Simulation summary

- tetragonal Ni₄Si₃ (space group I4/mmm, no. 139): r2SCAN E_form -0.4 eV atom⁻¹